Computed values

r2SCAN+rVV10 gives Si$_{2}$H$_{6}$-adsorbed α-cristobalite SiO$_{2}$ (101) surface, 4.9 single silanol groups/nm² (molecular adsorption, coverage 0.61 nm⁻²) (remark: some Bader basins are ill defined) a Bader charge on the adsorbate (net, positive for electron loss) of 0.02 e.

r2SCAN ΔSCF on r2SCAN+rVV10 geometries gives a C atom (bonded to 3 H and Al; one of 2 alike) of intact adsorbed AlMe2Cl on β-Si3N4(0001) with 6.0 NH2 and 6.0 NH per nm² (coverage 0.67 per nm²) (remark: not checked against measurements) a C 1s binding energy shift relative to C bonded to 3 H and Al in gas-phase AlMe2Cl of -2.72 eV, an initial-state part of the C 1s shift (relative to C bonded to 3 H and Al in gaseous AlMe2Cl) of -1.81 eV and a final-state (screening) part of the C 1s shift (relative to C bonded to 3 H and Al in gaseous AlMe2Cl) of -0.91 eV.

LC-ωPBE-D3(BJ)/SMD//B3LYP-D4 predicts that the aqueous etch step in which acetic acid breaks the W-O bond of the WO$_{3}$ model cluster WO$_{2}$(OH)-OWO$_{2}$OH (3 additional explicit water molecules, 1 M etchant, alternative to the lowest pathway found, incoming group binds to the metal first) (remark: this method missed its lab check; the metal has fewer neighbors than in many solids, so may react far more easily than its film; the metal may hold too few waters; ωB97M-V's barriers on metals are below measured ones; forms with a further bridge, which can be much lower, were left out) has a Gibbs free energy barrier at 25 °C (largest rise from the reactants or any preceding minimum) of 52.1 kJ mol⁻¹.

r2SCAN with half a core hole predicts that the mean spectrum of 8 random O atoms in amorphous multicomponent oxide with In, Ga and Zn cations in a mole ratio of 4:1:1 (defect-free, melt-quenched sample 2, broadened by 1 eV, energy scale aligned to the experimental peak of ZnO) (remark: not checked against measurements; a learned potential made the glass) has a maximum cross-section σ$_{max}$ of the 1st of 2 O K-edge absorption peaks of 0.91 Mb and an O K-edge absorption cross section at the 2nd of 2 peaks of 0.97 Mb.

RPBE//rev-vdW-DF2 gives the (110) surface of Rh2Si (Pnma) (outer planes as cut: Rh/Rh/Si/Si at depths of 0.0/0.4/0.6/0.8 Å, axes: 5.5 × 3.9 × 7.4 Å) (remark: not checked against measurements) a surface energy of 1.83 J/m^2.

r²SCAN predicts that tetragonal BaTiO$_{3}$ (No. 99) (tetragonal perovskite structure, in tension along [001], other stresses relaxed) (remark: in r2SCAN the structure is unstable, or nearly so, even before it's strained) has a volume change at 1% tensile strain of 0.6 %, a volume change at 2.5% tensile strain of 1.4 %, a volume change at 5% tensile strain of 2.9 %, a volume change at 7.5% tensile strain of 4.4 %, a volume change at 8.1% tensile strain of 4.7 % and a volume change at 8.8% tensile strain of 5.1 %.

scalar-relativistic CCSD(T) gives a two-atom system of uncharged C and W in free space (lowest state found, impact parameter b = 0, vs. E$_{cm}$) (remark: not checked against measurements; lacks spin-orbit coupling, which matters here) a minimum interatomic separation R$_{min}$ in a collision at 1 eV of 1.332 Å, a minimum interatomic separation R$_{min}$ in a collision at 3 eV of 1.292 Å, a minimum interatomic separation R$_{min}$ in a collision at 10 eV of 1.194 Å, a minimum interatomic separation R$_{min}$ in a collision at 30 eV of 1.044 Å and a minimum interatomic separation R$_{min}$ in a collision at 100 eV of 0.837 Å.

r2SCAN+rVV10//rev-vdW-DF2 predicts that the reaction Ru(EtCp)(dmpd)* → Ru(dmpd)* + (EtCp)* on Ru(0001) (dmpd: 2,4-dimethylpentadienyl) (remark: the same calculation in rev-vdW-DF2 missed its lab check; an adsorbed state has a lower form, perhaps behind a barrier; a lower path, on which other bonds change too, may exist; DFT didn't follow the whole path; the saddle is mainly another motion than the bond's breaking) has an intrinsic activation energy of the surface step, from the adsorbed reactant of 0.99 eV.

optB88-vdW//rev-vdW-DF2 predicts that Ir(C$_{2}$H$_{4}$)* → Ir* + C$_{2}$H$_{4}$* on Ir(111) with 9.7 preadsorbed Zn atoms per nm² (A = 1.03 nm²) (remark: this method puts whole depositions too far uphill) has a reaction energy relative to isolated adsorbed species, without coadsorbate interactions of 0.96 eV.

LAK gives hexagonal HfCuGa (No. 194) (crystal structure from r2SCAN) (remark: the lattice has imaginary phonons at 295 K in one or more functionals) a G/A (ballistic) across (0001) of 0.721 ×10¹⁵ S/m², a G/A (ballistic) across (10$\bar{1}$0) of 0.653 ×10¹⁵ S/m², a G/A (ballistic) across (11$\bar{2}$0) of 0.673 ×10¹⁵ S/m² and a G/A (ballistic) across (10$\bar{1}$1) of 0.716 ×10¹⁵ S/m².

r2SCAN-D4//ωB97X-D3(BJ) predicts that gaseous Si(SiCl3)Cl (name: chloro(trichlorosilyl)silicon) has an AIE of 8.25 eV.

r2SCAN+rVV10 predicts that Sc-substituted AlN in the rocksalt structure (Sc cation-site fraction 45.8%) (no applied stress, one SQS realization with cell contents Al$_{26}$Sc$_{22}$N$_{48}$) has a cell volume per cation of 19.49 Å³.